compound, symmetry, method, CIELAB lightness L*, colour parameter a*, CIELAB b*, CIELAB chroma C*
GaPSc₂, Cmcm, r²SCAN, 74, 0.00, 0.00, 0.00
S₄Zr₃, Cmmm, r²SCAN, 79, -1, 46, 46
Ag₂YZn₃, P6/mmm, r²SCAN, 77, 8, 11, 14
As₂HfY, R-3m, r²SCAN, 65, -1, -5, 6
CaCuAg, P21/c, r²SCAN, 85, 0.00, 9, 9
GaZr₅, Cmmm, r²SCAN, 81, 2, 3, 4
As₂HfV₂Zr, I4mm, r²SCAN, 79, -2, 1, 2
Ni2MnSi, Fm-3m, r²SCAN, 71, -12, 2, 13
CaGa₂Mg₃, Immm, r²SCAN, 85, 0.00, 0.00, 0.00
SrSn3, R-3m, r²SCAN, 86, 0.00, 0.00, 0.00
LaZr2Pt2, I4/mmm, r²SCAN, 79, -3, 9, 10
BiCrS₂, R-3m, r²SCAN, 71, -2, 1, 3